Computed values

the decomposition of surface-bound MoO2I2 to surface-bound MoOI2 and oxygen adatom on Mo(321) was studied in r2SCAN+rVV10//rev-vdW-DF2 (remark: the same calculation in rev-vdW-DF2 missed its lab check; it probably has a faster way to split; further bonds break past the saddle), where its forward activation barrier from the adsorbed reactant equals 0.18 eV and its TS energy vs. gas-phase reactant equals -7.63 eV. Within optB88-vdW//rev-vdW-DF2, amidinate ligand transfer to the Al/Ir-terminated IrAl(110) surface (AlH(Me-amd)* → AlH* + Me-amd*) (Me-amd: N,N'-dimethylacetamidinate) (remark: the same calculation in rev-vdW-DF2 missed its lab check; a bond is so stretched that an adsorbate may be little more than its pieces) is found to have a forward activation barrier from the adsorbed reactant of 1.19 eV. AlHF2(ads) → AlHF(ads) + F(ads) on Al-terminated Al3Ta(110) was studied in RPBE//rev-vdW-DF2 (remark: the top lies below the separated reactants or products), where its forward activation barrier from the adsorbed reactant equals 0.67 eV and its TS energy vs. gas-phase reactant equals -0.88 eV. the reaction chain-C6* → 2 CCC* on Ru/Si-terminated CsCl-type RuSi(110) (chain-C6: a chain of bare carbon atoms) was studied in rev-vdW-DF2 (remark: this method missed its lab check), where its forward activation barrier from the adsorbed reactant equals 1.69 eV. Within rev-vdW-DF2, the surface reaction Hf(NH)Br2_ads → HfBr2_ads + NH_ads at the Hf/N-terminated (100) surface of HfN (remark: this method missed its lab check; the program warned about an electronic state) is found to have a forward activation barrier from the adsorbed reactant of 2.12 eV. Within r2SCAN+rVV10//rev-vdW-DF2, the reaction Ni(Me-amd)* → Ni(CH3NC(CH3)NCH2)* + H* on Ni-terminated δ-Ni2Si(100) (axes b < a < c) (Me-amd: N,N'-dimethylacetamidinate) (remark: the same calculation in rev-vdW-DF2 missed its lab check; the barrier may be too low, as DFT didn't follow the whole path) is found to have a forward activation barrier from the adsorbed reactant of 0.89 eV. the decomposition of surface-bound CH3CH2NHCH3 to surface-bound CH3NHCH2CH2 and hydrogen adatom on Ni(111) was studied in rev-vdW-DF2 (remark: this method missed its lab check), where its forward activation barrier from the adsorbed reactant equals 0.73 eV and its TS energy vs. gas-phase reactant equals -0.48 eV. Within rev-vdW-DF2, the reaction Ru(CH2CHCHCH2)(PhEt)* → Ru(CH2CHCHCH)(PhEt)* + H* on Ru(0001) precovered with 1.3 PhEt per nm² (1.59 nm² cell, PhEt: ethylbenzene) (remark: this method missed its lab check on clean surfaces' barriers) is found to have a forward activation barrier from the adsorbed reactant of 0.31 eV, a TS energy vs. gas-phase reactant of -2.30 eV and a transition-state energy relative to that on the clean surface, both referenced to the gas phase of 0.61 eV.